Calculated properties

Within DFT (r2SCAN), CuPt₁₄Ta (space group P4/mmm, #123) is found to have a plasma frequency ωp of 4.63 eV, a root-mean-square Fermi velocity of 3.25 ×10⁵ m/s, a bulk resistivity × electron mean free path of 8.59 ×10⁻¹⁶ Ω m², a lowest free-carrier plasma energy of 4.06 eV, a Drude plasma energy (maximum over directions) of 4.89 eV and a ρ × λ (best axis) of 8.04 ×10⁻¹⁶ Ω m². Os₃PuB₂ (space group P6/mmm, #191) was studied in DFT (r2SCAN), where its plasma frequency ωp equals 3.34 eV, its root-mean-square Fermi velocity equals 3.03 ×10⁵ m/s, its bulk resistivity × electron mean free path equals 14.3 ×10⁻¹⁶ Ω m², its lowest free-carrier plasma energy equals 3.16 eV, its Drude plasma energy (maximum over directions) equals 3.66 eV and its ρ × λ (best axis) equals 12.0 ×10⁻¹⁶ Ω m².